intermetallic CoCuAl6 (Pmmm) by r²SCAN → average DOS within approximately ±0.4 eV of the Fermi level 0.425 states/eV per atom
intermetallic Fe3Ni5 (R3m), (11-20) slab, 4.9 Å film by GGA-PBEsol → average nearest-neighbor distance ⟨dNN⟩ 2.364 angstrom, slab thickness d between the centres of the outermost atoms 3.794 angstrom, minimum interatomic distance 2.344 angstrom
HfAt4 (P-1) by GGA-PBEsol → calculated largest energy gap near the Fermi level 1.581 eV, calculated HOMO-LUMO gap 1.581 eV
ZnGePAs (I212121), Sn incorporated on the Ge sublattice, 1 in 8 by LDA → calculated largest energy gap near the Fermi level 0.546 eV, calculated HOMO-LUMO gap 0.546 eV
intermetallic BaPt2In (R-3m), (11-20) slab, 9.3 Å film by SevenNet-0 (machine-learned potential) → surface energy 0.6 J/m²
ScLuCl4Br2 (C2) by PET-MAD-S 1.6+D3(BJ) (machine-learned potential) → compression modulus 15 GPa
ScSb3Se3Te3 (Cm), neutral native Se interstitial, 30-atom cell, from the pure elements by r²SCAN+rVV10 (remark: doubtful: it includes the strain energy of another functional's geometry) → energy of formation 1.5 eV
L12 Ga3Sc (Pm-3m), Zn incorporated on the Ga sublattice, 1 in 24 by HSE → average DOS within approximately ±0.4 eV of the Fermi level 0.285 states/eV per atom
copper(III) oxide (Fdd2) by r²SCAN+rVV10 → calculated largest energy gap near the Fermi level 0.394 eV, calculated HOMO-LUMO gap 0.394 eV
chromium molybdenum arsenide CrMoAs2 (Pmc21) by GGA-PBEsol → average DOS within approximately ±0.2 eV of the Fermi level 0.837 states/eV per atom
O2I (P21/c), neutral I vacancy (4-fold site), 24-atom cell by r²SCAN+D3(BJ) → mean radial shift ⟨Δr⟩ of the defect's first neighbours (negative if inward) 0.409 angstrom, maximum change in position of a host atom 2.105 angstrom
intermetallic Mn2Fe2Co (R-3m) by MACE-MPA-0 (machine-learned potential) → minimum optical phonon frequency ω_min at the Γ point (imaginary modes negative) 59.76 cm-1
niobium tin germanide Nb5SnGe2 (Fmmm), W incorporated on the Nb sublattice (site 2 of 3), 1 in 20 by r²SCAN+SOC → average DOS within approximately ±0.4 eV of the Fermi level 0.447 states/eV per atom
Fe2GeO5 (Cmcm), (010) slab, 9.8 Å film by r²SCAN+rVV10 (remark: doubtful: it includes the strain energy of another functional's geometry) → surface energy 1.3 J/m²
cesium gold hydride CsAuH3 (I4/mmm), (100) slab, 12.5 Å film by BEEF-vdW → electron affinity χ 2.3 eV
La3Pt2CuIn3 (P-62m), (10-10) surface, 13.3 Å film by HISS → calculated energy gap 0.0 eV
Ti2MoC3 (Pnma), (001) surface, 13.7 Å film by r²SCAN → calculated energy gap 0.0 eV
intermetallic Mo8Cr (I4/mmm) by GGA-PBEsol (remark: without LO-TO splitting) → highest-frequency Γ mode without LO–TO splitting 265 cm-1
C3Se2Cl4 (P21/m), neutral Cl vacancy (site 3 of 3), 36-atom cell by LDA → total spin moment per cell 1 μB, largest atomic spin magnetic moment 0.827 μB
K2CuVS4 (Fddd), (100) surface, 4.0 Å film by PBEsol+DMFT → long-time d-shell moment in the paramagnet (maximum over sites) 3.045 μB, max. instantaneous d moment 3.201 μB
intermetallic FePt2 (I4/mmm) by r²SCAN → average DOS within approximately ±0.2 eV of the Fermi level 0.595 states/eV per atom, mean Fermi speed 5.897 10⁵ m/s, near-EF spin polarization -44.89 %, largest atomic spin magnetic moment 3.361 μB
hafnium zirconium niobium nitride HfZr2NbN4 (R3m), (11-20) slab, 7.9 Å film by GGA-PBEsol → surface energy 2.8 J/m²
BaLa2Mn2O7 (I4/mmm), neutral Mn vacancy, 24-atom cell, from the pure elements by GGA-PBEsol → energy of formation 2.6 eV
PbMnBr4 (P2/m), sheet, 2 layers by rVV10 → electron affinity χ 4.5 eV
intermetallic RhPt2CuAl8 (P422), Ni incorporated on the Pt sublattice (next to 8 Al and 2 Cu), 1 in 4 by BEEF-vdW → average DOS within approximately ±0.4 eV of the Fermi level 0.430 states/eV per atom
IrPd3 (I4/mmm), neutral Ir vacancy, 32-atom cell, Ir-rich by GGA-PBEsol → energy of formation 0.6 eV
yttrium palladium silicide YPd2Si (Pnma), (100) slab, 10.9 Å film by HSE → average DOS within approximately ±0.2 eV of the Fermi level 0.416 states/eV per atom
Heusler Co2MnSi (Fm-3m), Hf incorporated on the Co sublattice, 1 in 16 by GGA-PBEsol → average DOS within approximately ±0.4 eV of the Fermi level 0.492 states/eV per atom, near-EF spin polarization 15.76 %, total spin moment per cell 38.2 μB, largest atomic spin magnetic moment 2.937 μB
In4K4As3P (P1) by BEEF-vdW (remark: doubtful: it includes the strain energy of another functional's geometry) → formation energy from the elements -0.4 eV per atom
intermetallic Y3Au5 (P-62m) by WC → average DOS within approximately ±0.4 eV of the Fermi level 0.608 states/eV per atom
silver copper aluminum selenide AgCuAl2Se4 (Amm2) by optB88-vdW → calculated energy gap 0.6 eV
YScTa2Ir4SbP3 (Pm) by PET-OMAD-S (machine-learned potential) → formation energy from the elements -0.7 eV per atom